DFT results

| crystal | symmetry | theory | volume [A^3/atom] |
|---|---|---|---|
| MnB4O7 (manganese(II) tetraborate) | F-43m | r2SCAN | 9 |
| Sc3MgRu2 | P4/mmm | r2SCAN | 19 |
| Ta4CN3 | P63/mmc | r2SCAN | 11 |
| PaPbSb | P4/nmm | r²SCAN+rVV10 | 28 |